tetragonal La2CuAg3Al4 (space group P-4m2) by r²SCAN -> nearest neighbours (Ag–Al) 2.56 Å, nearest neighbours (Cu–Al) 2.56 Å, nearest neighbours (La–Al) 3.39 Å
orthorhombic LaCo2Al10 (space group Cmcm) by r²SCAN -> nearest neighbours (Co–Al) 2.53 Å, nearest neighbours (Al–Al) 2.59 Å, nearest neighbours (La–Al) 3.14 Å
triclinic C2H8ONI (space group P-1) by r2SCAN+rVV10 -> nearest neighbours (H–O) 0.98 Å, nearest neighbours (H–N) 1.03 Å, nearest neighbours (C–H) 1.09 Å, nearest neighbours (H–I) 2.55 Å
rhombohedral CaSc2HfO6 (space group R3) by r²SCAN -> nearest neighbours (Sc–O) 2.04 Å, nearest neighbours (Hf–O) 2.06 Å, nearest neighbours (Ca–O) 2.28 Å
V5Ru3 (space group Cmmm) by r²SCAN -> nearest neighbours (V–V) 2.56 Å, nearest neighbours (V–Ru) 2.57 Å
Mg2ZrRh (space group I4/mmm) by r²SCAN -> nearest neighbours (Zr–Rh) 2.74 Å, nearest neighbours (Mg–Rh) 2.79 Å, nearest neighbours (Mg–Mg) 3.06 Å
monoclinic Tl2Ti4O9 (space group C2/m) by r²SCAN -> nearest neighbours (Ti–O) 1.72 Å, nearest neighbours (Tl–O) 2.71 Å
orthorhombic Sr3GeS4 (space group Pmmm) by r2SCAN+rVV10 -> nearest neighbours (Ge–S) 2.85 Å, nearest neighbours (Sr–S) 2.91 Å
CaSn4 (space group Cmcm) by r²SCAN -> nearest neighbours (Sn–Sn) 2.91 Å, nearest neighbours (Ca–Sn) 3.36 Å
monoclinic Tl2Cr2AsS6 (space group C2/m) by r²SCAN -> nearest neighbours (Cr–S) 2.41 Å, nearest neighbours (As–S) 2.47 Å, nearest neighbours (Tl–S) 3.17 Å
trigonal K3CaPu2O9 (space group P-3m1) by r²SCAN -> nearest neighbours (Pu–O) 1.95 Å, nearest neighbours (Ca–O) 2.31 Å, nearest neighbours (K–O) 2.99 Å
BaSr2Ga2Al3 (space group P63/mmc) by r²SCAN -> nearest neighbours (Ga–Al) 2.68 Å, nearest neighbours (Sr–Ga) 3.32 Å, nearest neighbours (Ba–Ga) 3.69 Å
cubic MgInBi (space group F-43m) by r2SCAN+rVV10 -> nearest neighbours (Mg–Bi) 3.04 Å, nearest neighbours (Mg–In) 3.04 Å
monoclinic Na4CdGe2Se6 (space group C2) by r²SCAN -> nearest neighbours (Ge–Se) 2.35 Å, nearest neighbours (Cd–Se) 2.81 Å, nearest neighbours (Na–Se) 2.93 Å
orthorhombic BaCuSbSe3 (space group Pbam) by r2SCAN+rVV10 -> nearest neighbours (Cu–Se) 2.43 Å, nearest neighbours (Sb–Se) 2.59 Å, nearest neighbours (Ba–Se) 3.20 Å
triclinic Ti6Ni5Cu (space group P-1) by r²SCAN -> nearest neighbours (Ti–Ni) 2.40 Å, nearest neighbours (Ti–Cu) 2.58 Å, nearest neighbours (Ti–Ti) 2.65 Å
Na2DyTmSe4 (space group P2/m) by r2SCAN+rVV10 -> nearest neighbours (Tm–Se) 2.82 Å, nearest neighbours (Dy–Se) 2.85 Å, nearest neighbours (Na–Se) 2.98 Å
monoclinic C8H12N2S4 (space group P21/c) by r2SCAN+rVV10 -> nearest neighbours (C–H) 1.09 Å, nearest neighbours (C–N) 1.27 Å, nearest neighbours (C–S) 1.75 Å
MoRu3Ga2 (space group P4/mmm) by r²SCAN -> nearest neighbours (Ru–Ga) 2.58 Å, nearest neighbours (Mo–Ru) 2.65 Å
KPuO4 (space group C2/c) by r²SCAN -> nearest neighbours (Pu–O) 1.80 Å, nearest neighbours (K–O) 2.68 Å
Li2CaNpSe4 (space group P2/m) by r²SCAN -> nearest neighbours (Np–Se) 2.78 Å, nearest neighbours (Li–Se) 2.79 Å, nearest neighbours (Ca–Se) 2.92 Å
orthorhombic LaBi3 (space group Cmcm) by r2SCAN+rVV10 -> nearest neighbours (Bi–Bi) 3.22 Å, nearest neighbours (La–Bi) 3.33 Å
LaWN3 (space group Pmc21) by r²SCAN -> nearest neighbours (W–N) 1.85 Å, nearest neighbours (La–N) 2.52 Å
hexagonal Zr5GaSb3 (space group P63/mcm) by r²SCAN -> nearest neighbours (Zr–Ga) 2.73 Å, nearest neighbours (Zr–Zr) 2.92 Å, nearest neighbours (Zr–Sb) 2.98 Å
monoclinic Na2Cd3Si3O10 (space group C2/c) by r²SCAN -> nearest neighbours (Si–O) 1.61 Å, nearest neighbours (Cd–O) 2.22 Å, nearest neighbours (Na–O) 2.32 Å
Li3AtBr2 (space group Cc) by r2SCAN+rVV10 -> nearest neighbours (Li–Br) 2.51 Å, nearest neighbours (Li–At) 2.81 Å
In2Ga9Sn (space group P4/mmm) by r²SCAN -> nearest neighbours (Ga–Ga) 3.01 Å, nearest neighbours (In–Ga) 3.04 Å, nearest neighbours (Ga–Sn) 3.07 Å
hexagonal NiSn (space group P6/mmm) by r²SCAN -> nearest neighbours (Ni–Sn) 2.62 Å
monoclinic ordered K0.5Na0.5FeI4 (space group C2/m) by r2SCAN+U+rVV10 -> nearest neighbours (Fe–I) 2.54 Å, nearest neighbours (Na–I) 3.12 Å, nearest neighbours (K–I) 3.51 Å
orthorhombic CsBaUSe4 (space group Cmcm) by r2SCAN+rVV10 -> nearest neighbours (U–Se) 2.64 Å, nearest neighbours (Ba–Se) 3.30 Å, nearest neighbours (Cs–Se) 3.38 Å
hexagonal platinum disulphide (space group P63mc) by r2SCAN+rVV10 -> nearest neighbours (Pt–S) 2.39 Å
rhombohedral KTl2YBr6 (space group R3) by r2SCAN+rVV10 -> nearest neighbours (Y–Br) 2.78 Å, nearest neighbours (K–Br) 3.13 Å, nearest neighbours (Tl–Br) 3.27 Å